Simulation summary

Formula & Case & Theory & Remark & B-C distance (min.) [Å] & d(B–S) [Å] \\
\hline
gaseous BMe3(SMe2)⁻ & doublet, in loosely held pieces, anion of: (dimethyl sulfide)trimethylboron & ωB97X-D3(BJ) & the ion is at best metastable & 1.636 & 1.988 \\